Q: What does MS0 give for monoclinic MgSn2(100) surface (space group #12) (film 9.5 angstroms in thickness) (remark: doubtful: it includes the strain energy of another functional's geometry)?
A: The surface energy per unit area is 0.51 J/m².

Q: What does HSEsol+SOC give for the (10-10) surface of AuNiBi2 (space group P-3m1) (11.3 Å film) (remark: doubtful: it includes the strain energy of another functional's geometry)?
A: The surface energy per unit area is 0.61 J/m².

Q: What does HSE06 hybrid DFT give for the point defect Va_Ta (q = 0) (site 5 of 7) in orthorhombic Ta13Mo3 (space group #38) (32 atoms per supercell)?
A: The N(E) within ~0.4 eV of EF is 0.886 states/eV per atom.

Q: What does rSCAN give for the point defect Va_Se (q = 0) in a sheet of Sn3S4Se2 (27 atoms per supercell)?
A: The CBM depth below vacuum is 5.11 eV.